r2SCAN predicts that monoclinic palladium copper sulfide Pd3CuS in P21, no. 4 has a nearest-neighbour bond length d(Cu–S) of 2.26 angstrom and a nearest-neighbour bond length d(Pd–S) of 2.33 angstrom. HSE06 gives trigonal MnEuTeO6 in P312, no. 149 a computed band gap of 0.89 eV.